DFT results

SrPtSnGe2 (I4mm, no. 107) by r2SCAN (remark: metallic, and in good metals electrons carry most of the heat) -> B/G 3.00, longitudinal wave velocity 3.85 km s⁻¹, sound velocity v_T (shear mode) 1.85 km s⁻¹, average speed of sound 2.08 km s⁻¹, Debye temperature 219 K, minimum lattice thermal conductivity 0.53 W/(m K)
K3CdF6 (P-1) by r2SCAN -> volume magnetization μ_0M 0.065 T, spin polarization P at the Fermi energy -100 %
LiPaU2S4 (P2/m, no. 10) by HSE06 -> theoretical electronic band gap 0.0 eV
AcSiI (P-3m1, no. 164) by r2SCAN+rVV10 -> theoretical electronic band gap 0.0 eV